{"formula": "α-Al2O3(0001) bearing 15.3 bridging OH per nm² (hydroxylated)", "case": "reaction O-H* + O-Al(OMe)2* → (O)2Al(OMe)* + MeOH (later ligand exchange; following O-H* + Al(OMe)3 → O-Al(OMe)2* + MeOH; the grafted Al is bonded to one O and two OH of the surface), A_cell = 1.37 nm²", "xc": "r2SCAN+rVV10", "TS bond length of the new H-O bond [angstrom]": 1.16, "TS bond length of the scissile O-H bond [angstrom]": 1.27, "TS bond length of the scissile Al-O bond [angstrom]": 1.95, "lower bound for the imaginary frequency ν‡ at the saddle point [cm^-1]": 618}
{"formula": "hydroxylated monoclinic HfO2(-111) with 2.3 terminal OH, 2.3 bridging OH and 2.3 H2O per nm²", "case": "reaction O-H* + Ti(OiPr)4 → O-Ti(OiPr)3* + iPrOH (first ligand exchange), in-plane supercell area 1.31 nm²", "xc": "r2SCAN+rVV10", "transition-state interatomic distance of the H–O bond made in the reaction [angstrom]": 1.25, "transition-state interatomic distance of the Ti–O bond made in the reaction [angstrom]": 2.01, "d(O–H) at the TS (bond cleaved) [angstrom]": 1.18, "d(Ti–O) at the TS (bond cleaved) [angstrom]": 2.01, "lower bound on the imaginary vibrational wavenumber of the transition state [cm^-1]": 572}